Calculated properties

SnSi4C5 (R3m, No. 160); DFT (PBEsol); static dielectric constant κ 11.1
Cs4RbCuO2Te (P4/mmm, No. 123); SevenNet-0 (machine-learned potential); lowest q = 0 optical phonon frequency ν_opt (minus sign if imaginary) 29.84 1/cm
CuTaAl6 (P4/mmm, No. 123); vdW-DF-cx (remark: doubtful: it includes the strain energy of another functional's geometry); E_f -0.10 eV per atom
Ag2Sb2SeS5 (Cm, No. 8); r²SCAN+D4+SOC (remark: doubtful: it includes the strain energy of another functional's geometry); enthalpy of mixing ΔH_mix from the Cmcm end members AgSbSe3 and AgSbS3 3.002 meV/atom
PdPt3 (I4/mmm, No. 139); r²SCAN+SOC; DOS within ~0.2 eV of EF 1.602 states/eV per atom; average Fermi velocity 2.887 10⁵ m/s
BiSbV2O8 (P2, No. 3), ε_biax = +4.5% in the (100) plane, all other strains zero; HISS+SOC; theoretical bandgap energy 3.95 eV
CaHfBi2 (C2/m, No. 12); r2SCAN meta-GGA; theoretical bandgap energy 0.00 eV
Mg3AlB8 (P6/mmm, No. 191); r2SCAN meta-GGA; bulk modulus B 166 GPa
MgHg4Se2Te3 (R3m, No. 160); r2SCAN meta-GGA; calculated density 6.940 g/cm3; mean nearest-neighbour (NN) spacing 2.744 Å; unit-cell parameter a 4.531 Å; unit cell dimension c 55.22 Å; average Mg-site bond length (4 nearest neighbors) 2.781 Å
TiZrTaSe6 (P3m1); optB88-vdW; DOS within ~0.2 eV of EF 0.402 states/eV per atom
Sr2CuAl (R3m); HISS; DOS within ~0.2 eV of EF 0.774 states/eV per atom
PtTeCl2 (P-1); rVV10; unit-cell parameter a 4.020 Å; lattice parameter b 6.855 Å; unit cell dimension c 7.646 Å; calculated density 6.552 g/cm3; mean nearest-neighbour (NN) spacing 2.536 Å; average distance between each Cl atom and its closest neighbour 2.536 Å